Simulation summary

| Compound | Space group | Functional | Density of states within about 0.2 eV of the Fermi level [states/eV per atom] |
|---|---|---|---|
| ordered Zr0.5Ti0.5N | R-3m | optB86b-vdW | 0.381 |